Simulation summary

PBEsol run on Ag₄Ga₃ [I4mm, no. 107] finished: formation energy from the elements = 0.01 eV atom⁻¹
HSE06 run on Sr₂HfPtO₆ [C2/m, no. 12] finished: theoretical minimum direct band gap = 3.594 eV
r²SCAN run on TaWFe₂Co₈ [P4̄m2, no. 115] (remark: doubtful) finished: average volume per atom = 11.9 Å3/atom
rev-vdW-DF2 run on C₁₀H₈Br₂F₂N₂Pd [P1̄, no. 2], pressure: 1 GPa (remark: doubtful) finished: me* = 2.44 m₀